DFT results

According to r2SCAN, Sr₃MgIn₂ in P4/mmm has a ρ × λ (worst axis) of 18.1 ×10⁻¹⁶ Ω m².

According to r2SCAN, Ca₂PdCu₄As₃ in P4̄m2 has a ρ × λ (worst axis) of 67.4 ×10⁻¹⁶ Ω m².

At the r2SCAN level, LaAuZn₂ in Cmcm shows a ρ × λ (worst axis) of 19.0 ×10⁻¹⁶ Ω m².

According to r²SCAN+rVV10, Fr3Te2Se2 in P-1 has a ρ × λ (worst axis) of 461 ×10⁻¹⁶ Ω m².

According to r2SCAN, Mg₂Ag₄Sn in Immm has a ρ × λ (worst axis) of 15.4 ×10⁻¹⁶ Ω m².

According to r2SCAN, TiRuRh₂ in P4/mmm has a ρ × λ (worst axis) of 6.10 ×10⁻¹⁶ Ω m².

According to r²SCAN+rVV10, LaRhSb₂ in P4/nmm has a ρ × λ (worst axis) of 35.7 ×10⁻¹⁶ Ω m² and a spin polarization P of the electric current of 15 %.

At the r2SCAN level, Mg2IrZn6 in P42/mnm shows a ρ × λ (worst axis) of 14.8 ×10⁻¹⁶ Ω m².